First-principles data

amorphous InGaZnO4, O atom (bonded to 2 In, 1 Ga and 1 Zn; to 3 In, 1 Ga and 1 Zn without the defect; 2.87 Å from the defect) at an O vacancy (charge 0; the missing O was bonded to 3 In and 1 Ga; nearest metals In at 1.8 Å, In at 2.0 Å, In at 2.2 Å, Ga at 2.4 Å and Ga at 3.3 Å) by r²SCAN (remark: not checked against measurements; a learned potential made the glass; with the core hole its sign may differ) → initial-state chemical shift of the O 1s binding energy from its mean in the defect-free film 0.21 eV, initial-state O 1s core-level binding energy shift relative to the same atom in the defect-free structure 0.12 eV